Formula; Symmetry; Case; measured; Theory; Remark; Energy of formation [eV/atom]
tetragonal LiCuFeF4; P4_122; -; -; PBE+U; -; -2.33
tetragonal Ba2PbSnO6; P4/mmm; -; -; DFT (r2SCAN); doubtful: it includes the strain energy of another functional's geometry; -2.18
monoclinic ordered Cs0.5Rb0.5BiF4; P2/m; -; -; SevenNet-0+D3(BJ) (machine-learned potential); -; -2.60
tetragonal LiCl (lithium chloride); I4/mmm; -; LiCl (cubic, Fm-3m): formation enthalpy = -408.4 kJ/mol (298 K); DFT (LDA); -; -1.96
Li2SnTeO6; R3; -; -; revTPSS; -; -1.62
rhombohedral ordered Mg0.5Zn0.5O; R-3m; -; -; DFT (r2SCAN); doubtful: it includes the strain energy of another functional's geometry; -2.30
TaWTe4; -; atomically thin sheet; -; DFT (PBEsol); -; -0.16
tetragonal RbLaHf2S6; P4/mmm; -; -; SevenNet-l3i5 (machine-learned potential); -; -1.62
NaAlSi; P4/nmm; -; -; DFT (PBEsol); -; -0.09
trigonal WTiSSe3; P3m1; -; -; DFT (LDA); doubtful: it includes the strain energy of another functional's geometry; -0.89
trigonal ordered MoSe0.5Te1.5; P3m1; -; -; DFT (PBEsol); doubtful: it includes the strain energy of another functional's geometry; -0.39
TaSnTe4; -; atomically thin sheet; -; DFT (PBEsol); -; -0.17